DFT results

Formula	Space group	Method	Formation energy [eV/atom]
barium samarium platinum oxide (BaSm2PtO5)	P4/mbm	r2SCAN meta-GGA	-2.92
Ta2W2C3	I4/mmm	r2SCAN meta-GGA	-0.34
tin fluoride (SnF3)	C2/c	r2SCAN meta-GGA	-2.60
BaCuGeN	P4/nmm	GGA-PBEsol	-0.43
VSbO3	Pnma	r2SCAN+rVV10	-1.91
strontium aluminum carbide (SrAl2C2)	P63/mmc	r2SCAN meta-GGA	-0.22
Pb15Zr16PoO48	P1	r2SCAN meta-GGA	-2.67
intermetallic PtCuBe2	P21	r2SCAN meta-GGA	-0.41